Computed values

Q: What does HSE06@PBE give for Zn6SeS2Te3 in P31m (biaxially strained by +1.6% in the (0001) plane, cell otherwise fixed)?
A: The computed minimum direct band gap is 1.160 eV.

Task: estimate the optB88-vdW result for W4SeS7 in Cm (-1% biaxial strain in the (100) plane).
Answer: computed minimum direct band gap 1.477 eV